ZrAuGa intermetallic (space group No. 186) by DFT-r2SCAN → phonon-limited basal-plane resistivity at 300 K 43.48 micro-ohm cm, phonon-limited electrical resistivity ρ_c at 300 K 83.75 micro-ohm cm, electron-phonon coupling constant λ 0.265, mean free path of electrons at 300 K 14.41 nm
CdMnCr4Se8 (space group F-43m) by DFT-HSE06 → E_form -0.91 eV per atom